Within MACE-MPA-0 (machine-learned potential), orthorhombic Rb3CuI2 [Immm] (+1% isotropic strain within the (001) plane) (remark: without LO-TO splitting) is found to have a highest optical phonon frequency at Γ of 77 cm⁻¹.